Simulation summary

Pt vacancy on Al/Pt-terminated fluorite PtAl2(110), unreconstructed by RPBE (remark: not checked against measurements; this ideal face wouldn't be stable in equilibrium) → ΔEf^eff vs. stoichiometric bulk at 300 °C 0.93 eV
LuAl3 (space group Pm-3m), Al on Lu's site paired with one Lu vacancy by RPBE (remark: the same calculation in r2SCAN missed its lab check on diffusion in compounds) → E_f,eff (300 °C, stoichiometric composition) 2.45 eV